Computed values

crystal & symmetry & method & result \\
\hline
AuZnBi & R$\bar{3}$m & r2SCAN+rVV10 & number of electrons in occupied 5d states per Au atom 9.7; centre of gravity of the occupied Au 5d states with respect to the Fermi energy -5.04 eV; number of electrons in occupied 3d states per Zn atom 10; centre of gravity of the occupied Zn 3d states with respect to the Fermi energy -7.38 eV; number of electrons in occupied 6s states per Bi atom 1.9; centre of gravity of the occupied Bi 6s states with respect to the Fermi energy -10.92 eV \\
LaAu$_{2}$Ga$_{3}$ & P6/mmm & r2SCAN meta-GGA & number of electrons in occupied 4s states per Ga atom 1.1; centre of gravity of the occupied Ga 4s states with respect to the Fermi energy -6.86 eV; number of electrons in occupied 4p states per Ga atom 2.3; centre of gravity of the occupied Ga 4p states with respect to the Fermi energy -3.87 eV \\
Sc$_{3}$Ni$_{4}$Sn$_{4}$ & Immm & r2SCAN meta-GGA & number of electrons in occupied 5p states per Sn atom 3.1; centre of gravity of the occupied Sn 5p states with respect to the Fermi energy -3.34 eV \\
Sr2Pt2Zn & Immm & r2SCAN meta-GGA & number of electrons in occupied 5d states per Pt atom 9.4; centre of gravity of the occupied Pt 5d states with respect to the Fermi energy -3.06 eV; number of electrons in occupied 3d states per Zn atom 10; centre of gravity of the occupied Zn 3d states with respect to the Fermi energy -7.38 eV \\
Ce4WO10 & I4/m & r2SCAN+U & number of electrons in occupied 2p states per O atom 4.7; centroid of the occupied O 2p PDOS (E$_{VBM}$ = 0) -2.96 eV \\
Ti5B2Bi & I4/mcm & r2SCAN meta-GGA & number of electrons in occupied 6p states per Bi atom 3.8; centre of gravity of the occupied Bi 6p states with respect to the Fermi energy -3.62 eV \\
Ag$_{6}$ZnSb & P4/mmm & r2SCAN meta-GGA & number of electrons in occupied 5p states per Sb atom 3.9; centre of gravity of the occupied Sb 5p states with respect to the Fermi energy -3.58 eV \\
Sc$_{6}$Cu$_{16}$Al$_{7}$ & Fm$\bar{3}$m & r2SCAN meta-GGA & number of electrons in occupied 3d states per Sc atom 1.9; centre of gravity of the occupied Sc 3d states with respect to the Fermi energy -1.79 eV; number of electrons in occupied 3d states per Cu atom 9.7; centre of gravity of the occupied Cu 3d states with respect to the Fermi energy -3.50 eV; number of electrons in occupied 3p states per Al atom 2.9; centre of gravity of the occupied Al 3p states with respect to the Fermi energy -3.17 eV \\
ordered La$_{2}$Br$_{2.5}$Cl$_{0.5}$ & C2/m & r2SCAN+rVV10 & number of electrons in occupied 3p states per Cl atom 4.9; centre of gravity of the occupied Cl 3p states with respect to the Fermi energy -7.74 eV \\
Ge$_{2}$Nb$_{2}$O$_{7}$ & P2$_{1}$ & r2SCAN meta-GGA & number of electrons in occupied 4s states per Ge atom 1.6; centroid of the occupied Ge 4s PDOS (E$_{VBM}$ = 0) -4.40 eV; number of electrons in occupied 4p states per Ge atom 1.1; centroid of the occupied Ge 4p PDOS (E$_{VBM}$ = 0) -3.34 eV; number of electrons in occupied 4d states per Nb atom 2.5; centroid of the occupied Nb 4d PDOS (E$_{VBM}$ = 0) -4.83 eV \\
Sc4AuZn3 & P4/mmm & r2SCAN meta-GGA & number of electrons in occupied 3d states per Sc atom 2.1; centre of gravity of the occupied Sc 3d states with respect to the Fermi energy -1.83 eV; number of electrons in occupied 5d states per Au atom 9.5; centre of gravity of the occupied Au 5d states with respect to the Fermi energy -5.33 eV; number of electrons in occupied 3d states per Zn atom 9.9; centre of gravity of the occupied Zn 3d states with respect to the Fermi energy -7.35 eV \\
La$_{3}$Si$_{3}$Cl$_{2}$ & C2/m & r2SCAN+rVV10 & number of electrons in occupied 3p states per Cl atom 5.3; centre of gravity of the occupied Cl 3p states with respect to the Fermi energy -5.79 eV \\
Ce$_{3}$In & Pm$\bar{3}$m & r2SCAN meta-GGA & number of electrons in occupied 5d states per Ce atom 2.2; centre of gravity of the occupied Ce 5d states with respect to the Fermi energy -1.23 eV; number of electrons in occupied 4f states per Ce atom 1.1; centre of gravity of the occupied Ce 4f states with respect to the Fermi energy -0.37 eV; number of electrons in occupied 5s states per In atom 1.1; centre of gravity of the occupied In 5s states with respect to the Fermi energy -5.29 eV \\
K$_{4}$La$_{3}$AcSe$_{8}$ & R$\bar{3}$m & r2SCAN+rVV10 & number of electrons in occupied 3p states per K atom 6.0; centroid of the occupied K 3p PDOS (E$_{VBM}$ = 0) -12.73 eV; number of electrons in occupied 5d states per La atom 1.7; number of electrons in occupied 4f states per La atom 0.2; centroid of the occupied La 4f PDOS (E$_{VBM}$ = 0) -0.55 eV; number of electrons in occupied 6d states per Ac atom 1.8 \\
Zr(BH4)4 & P-43m & r2SCAN+rVV10 & number of electrons in occupied 4d states per Zr atom 2.5; centroid of the occupied Zr 4d PDOS (E$_{VBM}$ = 0) -2.57 eV; number of electrons in occupied 2p states per B atom 2.6; centroid of the occupied B 2p PDOS (E$_{VBM}$ = 0) -1.32 eV; number of electrons in occupied 1s states per H atom 0.9; centroid of the occupied H 1s PDOS (E$_{VBM}$ = 0) -2.52 eV \\
Sr$_{2}$Cu(PO$_{4}$)$_{2}$ & C2/m & r2SCAN meta-GGA & number of electrons in occupied 3d states per Cu atom 9.2; centroid of the occupied Cu 3d PDOS (E$_{VBM}$ = 0) -1.97 eV; number of electrons in occupied 3p states per P atom 1.0; centroid of the occupied P 3p PDOS (E$_{VBM}$ = 0) -5.27 eV; number of electrons in occupied 2p states per O atom 5.1; centroid of the occupied O 2p PDOS (E$_{VBM}$ = 0) -3.06 eV \\
YScO2S & P4mm & r2SCAN meta-GGA & number of electrons in occupied 3p states per S atom 4.9; centroid of the occupied S 3p PDOS (E$_{VBM}$ = 0) -1.18 eV \\
Sc$_{5}$As$_{4}$S & I4/m & r2SCAN meta-GGA & number of electrons in occupied 3d states per Sc atom 1.8; centre of gravity of the occupied Sc 3d states with respect to the Fermi energy -3.16 eV; number of electrons in occupied 4s states per As atom 1.6; centre of gravity of the occupied As 4s states with respect to the Fermi energy -11.28 eV; number of electrons in occupied 4p states per As atom 4.1; centre of gravity of the occupied As 4p states with respect to the Fermi energy -3.16 eV \\
C$_{10}$H$_{24}$AlNO & P$\bar{1}$ & r2SCAN+rVV10 & number of electrons in occupied 2p states per N atom 3.0; centroid of the occupied N 2p PDOS (E$_{VBM}$ = 0) -4.75 eV; number of electrons in occupied 1s states per H atom 0.7; centroid of the occupied H 1s PDOS (E$_{VBM}$ = 0) -4.90 eV; number of electrons in occupied 3p states per Al atom 0.9; centroid of the occupied Al 3p PDOS (E$_{VBM}$ = 0) -3.18 eV \\
Li$_{2}$Ag$_{4}$InGa & P4/mmm & r2SCAN meta-GGA & number of electrons in occupied 4s states per Ga atom 1.4; centre of gravity of the occupied Ga 4s states with respect to the Fermi energy -6.69 eV; number of electrons in occupied 4p states per Ga atom 2.9; centre of gravity of the occupied Ga 4p states with respect to the Fermi energy -2.87 eV \\
Sr$_{2}$CaBiO$_{6}$ & C2/m & r2SCAN meta-GGA & number of electrons in occupied 6s states per Bi atom 0.9; centre of gravity of the occupied Bi 6s states with respect to the Fermi energy -7.93 eV; number of electrons in occupied 6p states per Bi atom 1.1; centre of gravity of the occupied Bi 6p states with respect to the Fermi energy -3.35 eV; number of electrons in occupied 2p states per O atom 5.1; centre of gravity of the occupied O 2p states with respect to the Fermi energy -1.33 eV \\
BaAg$_{4}$Si$_{2}$ & Cmmm & r2SCAN meta-GGA & number of electrons in occupied 5p states per Ba atom 6.0; centre of gravity of the occupied Ba 5p states with respect to the Fermi energy -13.30 eV; number of electrons in occupied 4d states per Ag atom 9.8; centre of gravity of the occupied Ag 4d states with respect to the Fermi energy -5.06 eV; number of electrons in occupied 3p states per Si atom 3.4; centre of gravity of the occupied Si 3p states with respect to the Fermi energy -2.90 eV \\
La2NiAu3Sn4 & P-4m2 & r2SCAN meta-GGA & number of electrons in occupied 5d states per La atom 2.1; centre of gravity of the occupied La 5d states with respect to the Fermi energy -2.32 eV; number of electrons in occupied 4f states per La atom 0.2; centre of gravity of the occupied La 4f states with respect to the Fermi energy -1.62 eV; number of electrons in occupied 3d states per Ni atom 9.0; centre of gravity of the occupied Ni 3d states with respect to the Fermi energy -1.39 eV \\
ordered SrGa$_{1.5}$Al$_{0.5}$ & Fmmm & r2SCAN meta-GGA & number of electrons in occupied 4s states per Ga atom 1.1; centre of gravity of the occupied Ga 4s states with respect to the Fermi energy -6.45 eV; number of electrons in occupied 4p states per Ga atom 2.6; centre of gravity of the occupied Ga 4p states with respect to the Fermi energy -2.01 eV; number of electrons in occupied 3p states per Al atom 2.5; centre of gravity of the occupied Al 3p states with respect to the Fermi energy -2.04 eV \\
MgZr$_{2}$Au$_{2}$ & P4/mbm & r2SCAN meta-GGA & number of electrons in occupied 4d states per Zr atom 3.2; centre of gravity of the occupied Zr 4d states with respect to the Fermi energy -2.18 eV; number of electrons in occupied 5d states per Au atom 9.5; centre of gravity of the occupied Au 5d states with respect to the Fermi energy -5.59 eV \\
TlSmGeS$_{4}$ & P2$_{1}$/m & r2SCAN+rVV10 & number of electrons in occupied 4p states per Ge atom 2.2; number of electrons in occupied 3p states per S atom 4.6; centroid of the occupied S 3p PDOS (E$_{VBM}$ = 0) -1.98 eV \\
PdPtS2 & Pmmm & r2SCAN meta-GGA & number of electrons in occupied 4d states per Pd atom 8.9; centroid of the occupied Pd 4d PDOS (E$_{VBM}$ = 0) -2.75 eV; number of electrons in occupied 5d states per Pt atom 8.6; centroid of the occupied Pt 5d PDOS (E$_{VBM}$ = 0) -2.82 eV; number of electrons in occupied 3p states per S atom 4.4; centroid of the occupied S 3p PDOS (E$_{VBM}$ = 0) -4.31 eV \\
Ba$_{3}$Zn$_{2}$Bi$_{4}$ & C2/m & r2SCAN+rVV10 & number of electrons in occupied 6p states per Bi atom 4.4; centre of gravity of the occupied Bi 6p states with respect to the Fermi energy -2.21 eV \\
Fe$_{4}$Ir$_{3}$Pd & Pmmm & r2SCAN meta-GGA & number of electrons in occupied 3d states per Fe atom 6.5; centre of gravity of the occupied Fe 3d states with respect to the Fermi energy -3.70 eV; number of electrons in occupied 5d states per Ir atom 8.1; centre of gravity of the occupied Ir 5d states with respect to the Fermi energy -3.29 eV; number of electrons in occupied 4d states per Pd atom 9.3; centre of gravity of the occupied Pd 4d states with respect to the Fermi energy -3.84 eV \\
La$_{5}$AuGe$_{3}$ & P$\bar{6}$2m & r2SCAN meta-GGA & number of electrons in occupied 4s states per Ge atom 1.4; centre of gravity of the occupied Ge 4s states with respect to the Fermi energy -7.81 eV; number of electrons in occupied 4p states per Ge atom 3.0; centre of gravity of the occupied Ge 4p states with respect to the Fermi energy -1.58 eV \\
HfTiBiP & P$\bar{3}$m1 & r2SCAN meta-GGA & number of electrons in occupied 6p states per Bi atom 3.6; centre of gravity of the occupied Bi 6p states with respect to the Fermi energy -2.92 eV; number of electrons in occupied 3p states per P atom 3.8; centre of gravity of the occupied P 3p states with respect to the Fermi energy -4.28 eV \\
HoSb & Fm-3m & r2SCAN+rVV10 & number of electrons in occupied 5d states per Ho atom 2.0; number of electrons in occupied 5s states per Sb atom 1.5; centre of gravity of the occupied Sb 5s states with respect to the Fermi energy -9.19 eV; number of electrons in occupied 5p states per Sb atom 3.9; centre of gravity of the occupied Sb 5p states with respect to the Fermi energy -2.33 eV \\